Simulation summary

MoOCl3(ads) on β-Mo2N(001) (Mo/N-term.)
functional: detailed balance with unit sticking on r2SCAN+rVV10//rev-vdW-DF2
remark: the same calculation in rev-vdW-DF2 missed its lab check on binding energies
log10 of the desorption rate constant in s⁻¹ (200 °C): -43.8
log10 of the desorption rate constant in s⁻¹ (300 °C): -32.7
log10 of the desorption rate constant in s⁻¹ (400 °C): -24.9

Ta(N(CH3)2)5 adsorbate on the Si-terminated TaSi2(10-12) slab
functional: detailed balance with unit sticking on r2SCAN+rVV10//rev-vdW-DF2
remark: the same calculation in rev-vdW-DF2 missed its lab check on binding energies
log10 of the desorption rate constant in s⁻¹ (200 °C): 8.2
log10 of the desorption rate constant in s⁻¹ (300 °C): 9.9
log10 of the desorption rate constant in s⁻¹ (400 °C): 11.1

AlH2(CH3CH(CH3)O) adsorbed on Al-terminated Al3Ti(110)
functional: detailed balance with unit sticking on optB88-vdW//rev-vdW-DF2
remark: the same calculation in rev-vdW-DF2 missed its lab check on binding energies
log10 of the desorption rate constant in s⁻¹ (200 °C): -6.3
log10 of the desorption rate constant in s⁻¹ (300 °C): -2.1
log10 of the desorption rate constant in s⁻¹ (400 °C): 0.9

CpH adsorbed on W(110)
functional: detailed balance with unit sticking on r2SCAN+rVV10//rev-vdW-DF2
remark: the same calculation in rev-vdW-DF2 missed its lab check on binding energies
log10 of the desorption rate constant in s⁻¹ (200 °C): -13.6
log10 of the desorption rate constant in s⁻¹ (300 °C): -8.0
log10 of the desorption rate constant in s⁻¹ (400 °C): -4.2

Si3H8 adsorbed on Si-terminated PtSi(011) (axes b < a < c)
functional: detailed balance with unit sticking on optB88-vdW//rev-vdW-DF2
remark: the same calculation in rev-vdW-DF2 missed its lab check on binding energies
log10 of the desorption rate constant in s⁻¹ (200 °C): 10.7
log10 of the desorption rate constant in s⁻¹ (300 °C): 11.6
log10 of the desorption rate constant in s⁻¹ (400 °C): 12.2

cyclopentadiene adsorbed on Al/Co-terminated CoAl(110)
functional: detailed balance with unit sticking on r2SCAN+rVV10//rev-vdW-DF2
remark: the same calculation in rev-vdW-DF2 missed its lab check on binding energies; the slab's lower magnetic state isn't used
log10 of the desorption rate constant in s⁻¹ (200 °C): -6.6
log10 of the desorption rate constant in s⁻¹ (300 °C): -2.3
log10 of the desorption rate constant in s⁻¹ (400 °C): 0.7

MoF5 adsorbed on Si-terminated hexagonal MoSi2(10-11)
functional: detailed balance with unit sticking on rev-vdW-DF2
remark: this method missed its lab check on binding energies; the surface itself rearranges
log10 of the desorption rate constant in s⁻¹ (200 °C): -5.1
log10 of the desorption rate constant in s⁻¹ (300 °C): -0.9
log10 of the desorption rate constant in s⁻¹ (400 °C): 2.0

NO adsorbed on Al-terminated Al3Ta(110)
functional: detailed balance with unit sticking on rev-vdW-DF2
remark: this method missed its lab check on binding energies
log10 of the desorption rate constant in s⁻¹ (200 °C): -9.9
log10 of the desorption rate constant in s⁻¹ (300 °C): -5.2
log10 of the desorption rate constant in s⁻¹ (400 °C): -1.9